First-principles data

We ran HSE06 at r2SCAN's lattice on a complex of a substitutional silicon impurity at the gallium site and the indium vacancy (Si(Ga)–V(In)) in CuAu-I ordered In0.5Ga0.5As (In/Ga alternating (001) planes (ordered model, real alloy largely random), q = 0, C1 point symmetry) and found that its mean distance from Si to 4 As neighbours (for the defect's Si, 64-site cell, one k-point) is 2.417 Å.